Within GGA-PBEsol, substitutional Ti on the Sc sublattice at the Al₃Sc(111)/N-terminated wurtzite AlN(0001̄) coincidence interface (solute coverage 1 atom per 1.16 nm², 4:13 coincidence cell, 13.9° rotation, AlN strained 3.2% and 3.2%) (remark: the same calculation in r2SCAN missed its lab check; an idealized interface, with no sites tried inside the AlN; the conductor would break within itself first; the fracture surfaces are metastable) is found to have a Rice-Wang strengthening energy per solute atom (positive = strengthening, negative = embrittling), solute remaining on the Al₃Sc surface of -0.18 eV.
Zn substitution for Si at the (011) TB in MnP-type NiSi (solute concentration at the boundary of 1 atom/0.66 nm²) was studied in r²SCAN (remark: not checked against measurements), where its Rice-Wang change in work of separation per solute atom, solute at its most stable site on either fracture surface (negative if embrittling) equals -0.43 eV, its ΔW_sep per unit area with the solute on its preferred fracture surface, at the most stable site equals -0.10 J/m^2 and its E_seg^FS (substitutional in bulk NiSi → lowest-energy site on either fracture surface, negative = bound) equals -0.34 eV.
Within GGA-PBEsol, interfacial Au in the Cu(111)/N-TaN(0001) coincidence interface (N-terminated TaN, WC structure type) (solute coverage 1 atom per 0.66 nm², 4:3 coincidence cell, 30° rotation, TaN strained -0.6% and -0.6%) (remark: the same calculation in r2SCAN missed its lab check; an idealized interface, with no sites tried inside the TaN; the fracture surfaces are metastable) is found to have a solute-induced change in the work of separation per solute atom in the Rice-Wang model, solute on the Cu side after fracture (negative = embrittling) of -0.54 eV.
Ru-for-Al substitution at the coincidence-site-lattice interface of Al₃Sc(111) with O-terminated α-quartz SiO₂(0001) (solute coverage 1 atom per 0.87 nm², 3:4 coincidence cell, 30° rotation, SiO₂ strained 1.7% and 1.7%) was studied in RPBE (remark: the same calculation in r2SCAN missed its lab check; an idealized interface, with no sites tried inside the SiO2; the partner has distorted; a lower structure may exist; the conductor would break within itself first; the fracture surfaces are metastable; the bare oxygen-rich face may have a lower form), where its Rice-Wang strengthening energy per solute atom (positive = strengthening, negative = embrittling), solute remaining on the Al₃Sc surface equals 0.57 eV.
interstitial O at the metastable form of the coincidence interface of IrAl(110) with O-terminated α-quartz SiO2(0001) (one solute atom per 1.27 nm², matched at 10:6 surface cells, rotated by 0°, SiO2 strained by 1.4% and -0.6%) was studied in r²SCAN (remark: this method missed its lab check; an idealized interface, with no sites tried inside the SiO2; the partner has distorted; the clean interface may be only metastable; the host has moments that may be an artifact; the conductor would break within itself first; the fracture surfaces are metastable; the bare oxygen-rich face may have a lower form), where its Rice-Wang strengthening energy per solute atom (positive = strengthening, negative = embrittling), solute remaining on the IrAl surface equals -2.33 eV and its change in interfacial work of separation ΔW_sep per area, solute on the IrAl side after fracture equals -0.29 J/m^2.
Mo segregated to the coincidence interface between Cu(111) and Ru(0001) (areal solute density 1/0.72 nm⁻², commensurate 13:12 surface cells, θ = 16.1°, ε(Ru) = -2.7%, -2.7%) was studied in RPBE (remark: the same calculation in r2SCAN missed its lab check; an idealized interface, with no sites tried inside the Ru; the conductor would break within itself first), where its solute-induced change in the work of separation per solute atom in the Rice-Wang model, solute on the Cu side after fracture (negative = embrittling) equals 1.10 eV.
Within RPBE, Co segregated at the Σ3 (112)[11̄0] symmetric tilt grain boundary in fcc Rh (solute concentration at the boundary of 1 atom/0.71 nm²) (remark: only its sign in r2SCAN was checked against measurements) is found to have a Rice-Wang change in work of separation per solute atom, solute at its most stable site on either fracture surface (negative if embrittling) of -0.08 eV.
F interstitial segregant at the (112)[11̄0] symmetrical tilt grain boundary in C11b-type MoSi₂ (solute concentration at the boundary of 1 atom/0.82 nm²) was studied in GGA-PBEsol (remark: not checked against measurements; on the faces it's nearly two separate defects), where its Rice-Wang change in work of separation per solute atom, solute at its most stable site on either fracture surface (negative if embrittling) equals -3.17 eV.